Formula  Symmetry  Functional  Result  observed
Pb4Sn2Sb2O13  Imm2, no. 44  HSE06 hybrid DFT  calculated E_g^dir 2.90 eV; calculated E_g^SOC 2.22 eV; calculated E_g^dir (with SOC) 2.78 eV  -
KAgMnBr4  P21/m  HSE06 hybrid DFT  calculated E_g^dir 3.88 eV  -
Ba2CaIn2As4  C2/m  HSE06 hybrid DFT  calculated E_g^dir 0.90 eV; calculated E_g^SOC 0.77 eV  -
Pb4MgSe5  R-3m  HSE06 hybrid DFT  calculated E_g^dir 0.83 eV; calculated E_g^SOC 0.23 eV; calculated E_g^dir (with SOC) 0.31 eV  -
Rb4RhO4  I4/m, no. 87  HSE06 hybrid DFT  calculated E_g^dir 2.55 eV  -
Ba3AgBiO6  R-3c, no. 167  HSE06 hybrid DFT  calculated E_g^dir 3.02 eV; calculated E_g^SOC 2.73 eV; calculated E_g^dir (with SOC) 2.99 eV  -
NaSc(CN2)2  Pbcn, no. 60  HSE06 hybrid DFT  calculated E_g^dir 4.50 eV; calculated E_g^SOC 4.41 eV  -
SrTcN3  C2/c  HSE06 hybrid DFT  calculated E_g^dir 2.61 eV; calculated E_g^SOC 2.57 eV  -
CuBrCl  Cm  HSE06 hybrid DFT  calculated E_g^dir 2.38 eV  -
La4OS4Cl2  Cmc21  HSE06 hybrid DFT  calculated E_g^dir 3.91 eV; calculated E_g^SOC 3.87 eV  -
orthorhombic MgSiO3 perovskite  -  HSE06 hybrid DFT  calculated E_g^dir 8.04 eV; calculated E_g^SOC 7.95 eV  MgSiO3 (enstatite, Pbca): band gap 8.8 eV (300 K, normal-incidence specular reflectance)
Na2PbVCl8  P2/m, no. 10  HSE06 hybrid DFT  calculated E_g^dir 0.73 eV; calculated E_g^SOC 0.73 eV  -
C15H10Cl2O2  P-1, no. 2  HSE06 hybrid DFT  calculated E_g^dir 2.51 eV; calculated E_g^SOC 2.48 eV  -
Ra2Cu(OH)6  P21/c  r2SCAN meta-GGA  calculated E_g^dir 2.62 eV; calculated E_g^SOC 1.81 eV  -
ordered W0.25Mo0.75S2  P-6m2, no. 187  GW (G₀W₀@r2SCAN)  calculated E_g^dir 2.00 eV; Z_VBM 0.75; renormalisation factor Z at the conduction-band minimum 0.74; calculated E_g^SOC 1.41 eV; calculated E_g^dir (with SOC) 1.77 eV  -
P2O5  Fdd2  r2SCAN meta-GGA  calculated E_g^dir 6.42 eV  -